1. ordered In0.6Al0.4As [I-4m2], Ge_In (site 2 of 2), sublattice concentration 1/9: HSE substitution energy 1.51 eV